{"compound": "ZnBeSi2N4", "space_group": "Pc", "method": "r²SCAN", "ρ [g/cc]": 4.17, "decomposition energy (negative if stable) [meV/atom]": 31, "crystal binding energy relative to isolated atoms [eV per atom]": 5.37}
{"compound": "Zr3TaC3Bi2", "space_group": "P3m1", "method": "r²SCAN", "ρ [g/cc]": 9.27, "decomposition energy (negative if stable) [meV/atom]": 28, "crystal binding energy relative to isolated atoms [eV per atom]": 6.57, "density of states at the Fermi energy [per eV per atom]": 0.30}
{"compound": "Ca2PbSnSi2O10", "space_group": "P21", "method": "r²SCAN", "ρ [g/cc]": 4.83, "decomposition energy (negative if stable) [meV/atom]": 72, "crystal binding energy relative to isolated atoms [eV per atom]": 5.48}
{"compound": "Hf7ZrO16", "space_group": "P1", "method": "r²SCAN", "ρ [g/cc]": 9.90, "decomposition energy (negative if stable) [meV/atom]": 20, "crystal binding energy relative to isolated atoms [eV per atom]": 7.76}
{"compound": "Mo2N3", "space_group": "Cm", "method": "r²SCAN", "ρ [g/cc]": 7.19, "decomposition energy (negative if stable) [meV/atom]": 23, "crystal binding energy relative to isolated atoms [eV per atom]": 5.62, "density of states at the Fermi energy [per eV per atom]": 0.04}
{"compound": "La4IrCu2Si3HCl", "space_group": "R3m", "method": "r²SCAN", "ρ [g/cc]": 6.56, "crystal binding energy relative to isolated atoms [eV per atom]": 5.04, "density of states at the Fermi energy [per eV per atom]": 0.479}
{"compound": "NaBa8Sr6Gd(O2)16", "space_group": "P1", "method": "r²SCAN", "ρ [g/cc]": 5.15, "decomposition energy (negative if stable) [meV/atom]": 42, "crystal binding energy relative to isolated atoms [eV per atom]": 4.60}
{"compound": "Ba5Ti4O11(O2)2", "space_group": "C2/m", "method": "r²SCAN+rVV10", "ρ [g/cc]": 5.79, "decomposition energy (negative if stable) [meV/atom]": 53, "crystal binding energy relative to isolated atoms [eV per atom]": 6.19}
{"compound": "indium(III) nitride", "space_group": "Pnnm", "method": "r²SCAN", "ρ [g/cc]": 6.78, "decomposition energy (negative if stable) [meV/atom]": 21, "crystal binding energy relative to isolated atoms [eV per atom]": 3.67, "observed": "InN (P63mc): density = 6.81 g/cm³ (298 K), cohesive energy = 3.86 eV per atom (heats of formation)"}
{"compound": "Y2Pb3O2", "space_group": "I4/mmm", "method": "r²SCAN", "ρ [g/cc]": 8.94, "decomposition energy (negative if stable) [meV/atom]": 44, "crystal binding energy relative to isolated atoms [eV per atom]": 5.15, "density of states at the Fermi energy [per eV per atom]": 0.23}
{"compound": "ScAl", "space_group": "I-4m2", "method": "PBEsol", "ρ [g/cc]": 3.16, "density of states at the Fermi energy [per eV per atom]": 0.65}
{"compound": "Mg3NiO4", "space_group": "Pmmn", "method": "r²SCAN+U", "ρ [g/cc]": 4.02, "decomposition energy (negative if stable) [meV/atom]": 270}
{"compound": "Ag2Ru2O7", "space_group": "Fd-3m", "method": "r²SCAN+U", "ρ [g/cc]": 6.83, "decomposition energy (negative if stable) [meV/atom]": 28, "density of states at the Fermi energy [per eV per atom]": 0.17}
{"compound": "NiCo3O4", "space_group": "Pm-3m", "method": "r²SCAN+U", "ρ [g/cc]": 6.51}
{"compound": "W2Se3S4", "space_group": "C2", "method": "r²SCAN+rVV10", "ρ [g/cc]": 5.82, "decomposition energy (negative if stable) [meV/atom]": 39, "crystal binding energy relative to isolated atoms [eV per atom]": 4.71}
{"compound": "BiAlO3", "space_group": "R-3", "method": "vdW-DF3-opt2", "ρ [g/cc]": 6.64, "decomposition energy (negative if stable) [meV/atom]": 71, "observed": "BiAlO3 (perovskite, R3c): density = 8.201 g/cm³ (from unit-cell volume)"}
{"compound": "TaPd17Zn7Al7", "space_group": "F-43m", "method": "r²SCAN", "ρ [g/cc]": 9.54, "decomposition energy (negative if stable) [meV/atom]": 55, "crystal binding energy relative to isolated atoms [eV per atom]": 4.21, "density of states at the Fermi energy [per eV per atom]": 0.28}
{"compound": "Zr5Pt2Cu3In3Sn2", "space_group": "C2", "method": "r²SCAN+rVV10", "ρ [g/cc]": 8.76, "crystal binding energy relative to isolated atoms [eV per atom]": 5.27}
{"compound": "Re3Ir", "space_group": "P63/mmc", "method": "r²SCAN", "ρ [g/cc]": 21.51, "decomposition energy (negative if stable) [meV/atom]": -62, "crystal binding energy relative to isolated atoms [eV per atom]": 7.55, "density of states at the Fermi energy [per eV per atom]": 0.77}
{"compound": "brizziite (sodium antimonate)", "method": "rev-vdW-DF2", "ρ [g/cc]": 4.83, "decomposition energy (negative if stable) [meV/atom]": -85, "observed": "density = 4.8 g/cm³ (powder, commercial grade, about 95% pure)"}
{"compound": "ordered LiSrSc0.5Al0.5N2", "space_group": "P21", "method": "r²SCAN", "ρ [g/cc]": 3.83, "decomposition energy (negative if stable) [meV/atom]": 43, "crystal binding energy relative to isolated atoms [eV per atom]": 4.50}
{"compound": "Sb2SeS2", "space_group": "C2/m", "method": "r²SCAN+rVV10", "ρ [g/cc]": 4.74, "decomposition energy (negative if stable) [meV/atom]": 26, "crystal binding energy relative to isolated atoms [eV per atom]": 3.17}
{"compound": "ordered Ba1.5Sr1.5Mn2CrO9", "space_group": "P321", "method": "r²SCAN", "ρ [g/cc]": 5.41, "decomposition energy (negative if stable) [meV/atom]": 62, "crystal binding energy relative to isolated atoms [eV per atom]": 5.34}
{"compound": "Cs6GaSb3", "space_group": "P21/m", "method": "r²SCAN+rVV10", "ρ [g/cc]": 4.73, "decomposition energy (negative if stable) [meV/atom]": -58, "crystal binding energy relative to isolated atoms [eV per atom]": 2.24}
{"compound": "NaNd3SiS7", "space_group": "P63", "method": "r²SCAN", "ρ [g/cc]": 4.45, "decomposition energy (negative if stable) [meV/atom]": 9}
{"compound": "Ta2WAu2C2", "space_group": "R3m", "method": "r²SCAN", "ρ [g/cc]": 16.61, "decomposition energy (negative if stable) [meV/atom]": 69, "crystal binding energy relative to isolated atoms [eV per atom]": 6.86, "density of states at the Fermi energy [per eV per atom]": 0.30}
{"compound": "anti-Th3P4-type Yb4As3", "method": "r²SCAN", "ρ [g/cc]": 9.08, "decomposition energy (negative if stable) [meV/atom]": -63, "crystal binding energy relative to isolated atoms [eV per atom]": 3.89, "density of states at the Fermi energy [per eV per atom]": 2.10, "observed": "density = 8.977 g/cm³ (anti-Th3P4 type, powder, X-ray density, Guinier X-ray diffraction)"}
{"compound": "Ni9IrPt2", "space_group": "C2/m", "method": "r²SCAN", "ρ [g/cc]": 13.04, "decomposition energy (negative if stable) [meV/atom]": 5, "crystal binding energy relative to isolated atoms [eV per atom]": 5.09, "density of states at the Fermi energy [per eV per atom]": 1.03}
{"compound": "Cs2Sn2O3", "space_group": "I213", "method": "r²SCAN+rVV10", "ρ [g/cc]": 5.18, "decomposition energy (negative if stable) [meV/atom]": -47, "crystal binding energy relative to isolated atoms [eV per atom]": 4.06, "observed": "Cs2Sn2O3 (orthorhombic, Pnma): density = 4.84 g/cm³"}
{"compound": "PbY16Ni15O56", "space_group": "R-3m", "method": "r²SCAN+U", "ρ [g/cc]": 5.89, "decomposition energy (negative if stable) [meV/atom]": 67}
{"compound": "CaThN2", "space_group": "R-3m", "method": "r²SCAN", "ρ [g/cc]": 7.40, "decomposition energy (negative if stable) [meV/atom]": 14, "crystal binding energy relative to isolated atoms [eV per atom]": 6.03}
{"compound": "PbMg3Be8Te12", "space_group": "P1", "method": "HSEsol", "ρ [g/cc]": 5.06}